DFT results

compound & symmetry & case & theory & remark & energy of formation [eV] \\
\hline
GaAlN2 & P3m1 & neutral Al vacancy, 36-atom cell, from the pure elements & PBEsol & doubtful & 9.66 \\
3C-GeC & - & neutral Li at an interstitial site (Li_i), 54-atom cell, C-rich growth conditions & LDA & doubtful: it includes the strain energy of another functional's geometry & 1.25 \\